r²SCAN predicts that Li2Al2W3TeO16 in P1 has a formation energy of -2.3 eV atom⁻¹.